DFT results

tetragonal Pd$_{12}$Pt$_{3}$Fe [P4/mmm, no. 123] | r2SCAN meta-GGA | DOS near E$_{F}$ (about ±0.4 eV): 1.148 states/eV per atom | spin polarisation near the Fermi level: -25.70 % | max. atomic spin moment m$_{s}$: 3.504 μ_B
orthorhombic In$_{2}$Pu [Cmmm, no. 65] | r2SCAN meta-GGA (remark: not the ground state; doubtful: it relaxed to a cell whose proportions differ from the given one's by over 8%) | DOS near E$_{F}$ (about ±0.4 eV): 1.268 states/eV per atom | max. atomic spin moment m$_{s}$: 5.332 μ_B
rhombohedral In$_{2}$AuAg$_{3}$MgCa [R$\bar{3}$m, no. 166] | rMS-RPBEl | DOS near E$_{F}$ (about ±0.4 eV): 0.305 states/eV per atom
WO2 [Pbcn], on the lattice of SnO2 | vdW-DF | DOS near E$_{F}$ (about ±0.4 eV): 0.533 states/eV per atom
orthorhombic AlPd$_{6}$Sb [Cmmm, no. 65] | r2SCAN meta-GGA | DOS near E$_{F}$ (about ±0.4 eV): 0.435 states/eV per atom | energy relative to the ordered P4/mmm structure: 8.045 meV/atom
trigonal Bi$_{2}$ZrTi$_{3}$P$_{2}$ [P3m1, no. 156], P3m1 ordering, 27% unlike pairs | DFT (PBEsol) | DOS near E$_{F}$ (about ±0.4 eV): 0.515 states/eV per atom
Ni9ZnSn2 [P4/mmm], on the lattice of Ni9ZnGa2 | r2SCAN meta-GGA | DOS near E$_{F}$ (about ±0.4 eV): 0.686 states/eV per atom | spin polarisation near the Fermi level: -34.11 % | max. atomic spin moment m$_{s}$: 0.511 μ_B
orthorhombic La$_{4}$SbSe$_{2}$S [Fmmm, no. 69] | vdW-DF2 | DOS near E$_{F}$ (about ±0.4 eV): 0.640 states/eV per atom
WSn2S4Se2 [P-1], C2/m order | rVV10 | DOS near E$_{F}$ (about ±0.4 eV): 0.441 states/eV per atom
NbSn2PtSe8 [P2/m], on the lattice of NbSn2PtS8 | rev-vdW-DF2 | DOS near E$_{F}$ (about ±0.4 eV): 0.393 states/eV per atom
orthorhombic Rh$_{2}$MnLu [Pmmm, no. 47] | r2SCAN meta-GGA | DOS near E$_{F}$ (about ±0.4 eV): 0.431 states/eV per atom | max. atomic spin moment m$_{s}$: 4.060 μ_B
tetragonal In$_{2}$Pt$_{12}$ZrHf [I4/mmm, no. 139], +1.5% isotropic strain within the (110) plane | r2SCAN meta-GGA | DOS near E$_{F}$ (about ±0.4 eV): 0.476 states/eV per atom | E$_{strain}$: 5.824 meV/atom | direction-averaged in-plane stress σ$_{ip}$ (positive for tension): 3.657 GPa
trigonal Pt$_{3}$NbS$_{3}$Se$_{5}$ [P3m1, no. 156] | MS0 | DOS near E$_{F}$ (about ±0.4 eV): 0.305 states/eV per atom
tetragonal Cu$_{4}$Ni [P4$_{2}$/m, no. 84], at 12 gigapascals | r2SCAN meta-GGA | DOS near E$_{F}$ (about ±0.4 eV): 0.430 states/eV per atom
orthorhombic In$_{2}$AlSb$_{3}$ [Imm2, no. 44] | DFT (PBEsol) | DOS near E$_{F}$ (about ±0.4 eV): 0.349 states/eV per atom
tetragonal TaBe$_{12}$ [I4/mmm, no. 139] | DFT (PBEsol) | DOS near E$_{F}$ (about ±0.4 eV): 0.191 states/eV per atom
TaGaF3 [Pm-3m], on the lattice of VGaF3 | HSE06 hybrid DFT (remark: doubtful: a missing or small moment may come from starting with too little spin, or none) | DOS near E$_{F}$ (about ±0.4 eV): 0.815 states/eV per atom
tetragonal Pt$_{9}$FeV$_{2}$ [P4/mmm, no. 123] | HSE06 hybrid DFT | DOS near E$_{F}$ (about ±0.4 eV): 0.408 states/eV per atom | spin polarisation near the Fermi level: -1.45 % | max. atomic spin moment m$_{s}$: 3.860 μ_B
orthorhombic V$_{2}$SSe$_{3}$ [Pmn2$_{1}$, no. 31], lattice fixed to that of Sn$_{2}$SSe$_{3}$ | r2SCAN+rVV10 | DOS near E$_{F}$ (about ±0.4 eV): 0.631 states/eV per atom | spin polarisation near the Fermi level: 50.98 % | max. atomic spin moment m$_{s}$: 1.669 μ_B
monoclinic Re$_{3}$TaS$_{5}$Te$_{3}$ [Pm, no. 6] | HSE06+D3(BJ) | DOS near E$_{F}$ (about ±0.4 eV): 0.149 states/eV per atom
orthorhombic FeMn$_{5}$C$_{2}$ [Pmn2$_{1}$, no. 31], at 4 gigapascals | r2SCAN meta-GGA | DOS near E$_{F}$ (about ±0.4 eV): 1.101 states/eV per atom
AuCu3-type Tl$_{3}$U | r2SCAN meta-GGA | DOS near E$_{F}$ (about ±0.4 eV): 0.623 states/eV per atom | max. atomic spin moment m$_{s}$: 2.707 μ_B [expt.: ordered moment 1.6 μB (AuCu3 type, for U, 4.2 K, neutron diffraction)]
Y2BiSe [Fd-3m] | r2SCAN meta-GGA | DOS near E$_{F}$ (about ±0.4 eV): 0.369 states/eV per atom
CoPt6Al [P4/mmm] | DFT (PBEsol) | DOS near E$_{F}$ (about ±0.4 eV): 1.006 states/eV per atom | max. atomic spin moment m$_{s}$: 2.043 μ_B
monoclinic Ti$_{3}$Sc$_{3}$P$_{2}$As$_{3}$Sb [Cm, no. 8], lattice fixed to that of Y$_{3}$Sc$_{3}$P$_{2}$As$_{3}$Sb | rev-vdW-DF2 | DOS near E$_{F}$ (about ±0.4 eV): 0.590 states/eV per atom
trigonal Pb$_{7}$Nb$_{10}$ [P$\bar{3}$1m, no. 162], -1.6% isotropic strain within the (0001) plane | DFT (PBEsol) | DOS near E$_{F}$ (about ±0.4 eV): 0.678 states/eV per atom | E$_{strain}$: 6.110 meV/atom | direction-averaged in-plane stress σ$_{ip}$ (positive for tension): -2.792 GPa
orthorhombic Al$_{2}$MnGe [Cmcm, no. 63], moments aligned ferromagnetically | DFT (PBEsol) | DOS near E$_{F}$ (about ±0.4 eV): 0.486 states/eV per atom | spin polarisation near the Fermi level: -24.45 % | max. atomic spin moment m$_{s}$: 0.387 μ_B
orthorhombic NbTaCr$_{2}$C$_{4}$ [Imma, no. 74], Imma ordering, 62% unlike pairs | r2SCAN meta-GGA (remark: not the ground state) | DOS near E$_{F}$ (about ±0.4 eV): 0.309 states/eV per atom | spin polarisation near the Fermi level: 27.39 % | max. atomic spin moment m$_{s}$: 2.398 μ_B | energy relative to the ordered P2/m structure: 19.30 meV/atom
R-phase TiNi [P$\bar{3}$, no. 147], +0.5% axial strain in the [0001] direction | r2SCAN meta-GGA | DOS near E$_{F}$ (about ±0.4 eV): 1.073 states/eV per atom | E$_{strain}$: 0.076 meV/atom | uniaxial normal stress (compression negative): 0.419 GPa
orthorhombic Nb$_{3}$TaS$_{8}$ [Imm2, no. 44] | r2SCAN+D3(BJ) | DOS near E$_{F}$ (about ±0.4 eV): 0.645 states/eV per atom
orthorhombic In$_{2}$PdNi [Pmm2, no. 25], +0.5% isotropic strain within the (001) plane | GAM | DOS near E$_{F}$ (about ±0.4 eV): 0.447 states/eV per atom | E$_{strain}$: 0.481 meV/atom | direction-averaged in-plane stress σ$_{ip}$ (positive for tension): 1.047 GPa
InV4Cu3O12 [Im-3] | r2SCAN meta-GGA | DOS near E$_{F}$ (about ±0.4 eV): 0.333 states/eV per atom | spin polarisation near the Fermi level: 98.21 % | G$_{H}$: 95.29 GPa | VRH-averaged elastic modulus E: 252.4 GPa | elastic modulus C$_{11}$: 386.5 GPa | elastic modulus C$_{12}$: 165.9 GPa